r²SCAN ΔSCF on r²SCAN+rVV10 geometries run on clean m-HfO2(-111), surface Hf atom (bonded to 6 O, and to O of the adsorbate; 1.3 Å below the adsorbate-free surface's top heavy atom) beside intact adsorbed iPrOH, at a coverage of 0.76/nm² (remark: its lab check passed, but had no case like this; less sure for a transition metal in a compound) finished: hafnium 4f7/2 core-electron binding energy shift (ΔCEBE) from the same level in the substrate = 0.06 eV, initial-state part of BE(Hf 4f7/2) − BE(substrate Hf 4f7/2) = -0.03 eV, screening component of the substrate-referenced hafnium 4f7/2 binding-energy shift = 0.09 eV
DD-PBE0 on HSE06 geometries run on ZnO, As at the O position, charge +1, spin 1, about C1 symmetry, nucleus: O with 4 Zn at 1.92 to 1.99 Å, 3.31 Å from the atom with the most spin finished: isotropic ¹⁷O HFCC = -7.68 MHz, ¹⁷O dipolar hyperfine coupling T (A∥ = a_iso + 2T) = -4.13 MHz, ¹⁷O quadrupole coupling constant = -1.10 MHz, Voronoi atomic spin population ρ = 0.048 electrons